DFT results

| Formula | Space group | Case | Theory | Remark | Result |
|---|---|---|---|---|---|
| SrPd4Bi2 | - | (001) film, about 11 Å thick (on the ordered crystal's own axes), with As for the outermost Bi | N12 | - | average DOS within approximately ±0.2 eV of the Fermi level 0.609 states/eV per atom |
| CsRb2LaF6 (cesium rubidium lanthanum fluoride) | C2/m | - | DFT (PBEsol) | - | G_VRH 8.62 GPa; Young's modulus (Voigt–Reuss–Hill average) 23.19 GPa; Poisson's ratio (Voigt–Reuss–Hill average) 0.345; polycrystalline longitudinal elastic wave velocity vl 3.065 km s⁻¹; vt (polycrystal) 1.492 km s⁻¹ |
| Mg-Mn-Au compound MgMnAu2 | Fm-3m | (110)-oriented surface, 9.0 Å film | HSE06 hybrid DFT | - | net magnetization 1.17 μ_B/atom |
| TiVCSi | Pmm2 | C_i (q = 0), 32-atom cell, from the pure elements | r2SCAN meta-GGA | - | energy of formation 0.25 eV |
| HfGeSiN4 | I212121 | Sb_Si, 1 in 4 | r2SCAN meta-GGA | - | unit cell dimension a 6.319 Å; b-axis length 7.310 Å; c lattice constant 7.146 Å; mean distance between the dopant and its 4 nearest neighbours 2.114 Å; lattice volume change on a per-atom basis 6.104 % |
| MgScCu4 | F-43m | - | DFT-LDA | doubtful: it includes the strain energy of another functional's geometry | formation energy -0.23 eV atom⁻¹ |
| ZrNbO4 (zirconium niobium oxide) | I41md | (110)-oriented surface, 4.8 Å film | DFT-LDA | - | average DOS within approximately ±0.2 eV of the Fermi level 0.347 states/eV per atom |
| Zr2N2BrI | Pmm2 | - | DD-RSH-CAM | - | calculated electronic band gap 2.79 eV |
| Sc2Ru12P7 (scandium ruthenium phosphide) | P-6 | S_P (7-fold site), 1 in 14 | SevenNet-l3i5 (machine-learned potential) | - | ΔE_sub 1.03 eV |
| Mn-Ir-Al compound Mn2IrAl | F-43m | (110)-oriented surface, 6.2 Å film | DFT (PBEsol) | - | work function φ 4.84 eV |
| Ni-Au compound NiAu4 | I4/m | - | MACE-MPA-0 (machine-learned potential) | - | lowest optical phonon frequency at Γ (imaginary shown as negative) 58.16 cm⁻¹ |
| ZrF4 (zirconium fluoride) | I41/amd | Hf_Zr, 1 in 8 | r2SCAN meta-GGA | - | ΔE_sub -0.14 eV |
| Y-Ir-Ni compound Y2IrNi | P21/m | (010)-oriented surface, 6.1 Å film | HISS+SOC | - | work function φ 3.46 eV |
| Fe-Co-Ni compound Fe3Co2Ni2 | R3m | (11-20)-oriented surface, 4.9 Å film | r2SCAN meta-GGA | - | average nearest-neighbour interatomic distance 2.377 Å; extent of the slab's atomic coordinates along the surface normal 3.887 Å; shortest interatomic distance 2.306 Å |
| Fe-Co-Al compound FeCo3Al2 | P4/mmm | Ir_Co (8-fold site), 1 in 12 | AM05 | - | net μ_spin per cell 20.34 μB; largest atomic spin magnetic moment 2.767 μB |
| Ta-Mo compound Ta2Mo | I4/mmm | (110)-oriented surface, 6.8 Å film | HSE06 hybrid DFT | - | average DOS within approximately ±0.2 eV of the Fermi level 0.802 states/eV per atom |
| Au-Ni-Bi compound AuNiBi2 | P-3m1 | (10-10)-oriented surface, 11.3 Å film | HSE06 hybrid DFT | - | calculated electronic band gap 0.00 eV |
| Ta-Rh compound Ta2Rh3 | Fdd2 | - | r2SCAN meta-GGA | - | formation energy -0.51 eV atom⁻¹ |
| Hf-Zr-Ag compound HfZrAg | P4/nmm | - | MACE-MPA-0 (machine-learned potential) | doubtful: it relaxed to a cell whose proportions differ from the given one's by over 8% | second-order elastic constant C44 65.95 GPa; Poisson's ratio (Voigt–Reuss–Hill average) 0.357; polycrystalline longitudinal elastic wave velocity vl 3.833 km s⁻¹; vt (polycrystal) 1.807 km s⁻¹; elastic Debye temperature θD 219.4 K |
| GaAl5P4As2 | Cm | C_P (site 1 of 4), 25% C | r2SCAN meta-GGA | - | unit cell dimension a 14.39 Å; b-axis length 3.666 Å; c lattice constant 9.194 Å; mean distance between the dopant and its 4 nearest neighbours 2.029 Å; lattice volume change on a per-atom basis -8.400 % |
| YPd2Ga | - | (100) film, about 7 Å thick, with Si for the outermost Ga | DFT (PBEsol) | - | work function φ 4.44 eV |
| MgLaPt4Al2 | R-3m | Ga substituting for Al, 1 in 8 | HSE06 hybrid DFT | - | average DOS within approximately ±0.4 eV of the Fermi level 0.322 states/eV per atom |
| Pt-Al compound Pt3Al2 | P63/mmc | (0001)-oriented surface, 13.0 Å film | MEAM (force field) | - | γ_surf 1.37 J/m² |
| Na2TlBiI6 (sodium thallium bismuth iodide) | R3 | H_i (q = 0), 30-atom cell | DD-r2SCANH | doubtful | calculated largest Eg near the Fermi energy 2.186 eV |
| Y3CuAl3Si2 (yttrium copper aluminum silicide) | P31m | - | DFT-LDA | - | average DOS within approximately ±0.4 eV of the Fermi level 0.420 states/eV per atom |
| Pt-Ni-Al compound PtNi5Al6 | Cmmm | (010)-oriented surface, 12.3 Å film | HISS | - | work function φ 4.96 eV |
| Y4HfZrAs5P | Cm | - | revTPSS | - | average DOS within approximately ±0.4 eV of the Fermi level 0.292 states/eV per atom |
| RbIO2F2 | Pca21 | (100) surface, 4.2 Å film | r2SCAN meta-GGA | - | IP 7.16 eV |
| SnGeSb4Te8 | - | freestanding sheet | r2SCAN meta-GGA | - | electron affinity 4.20 eV |
| CrB-type niobium monoboride | Cmcm | - | PET-OMat-S (machine-learned potential) | - | formation energy -0.76 eV atom⁻¹ |
| AgHS | Aem2 | freestanding sheet, 1 layer | rVV10 | - | IP 5.54 eV |
| V2CoNiSi2 (vanadium cobalt nickel silicide) | R-3m | (11-20)-oriented surface, 3.8 Å film | r2SCAN meta-GGA | doubtful | net magnetization 0.67 μ_B/atom |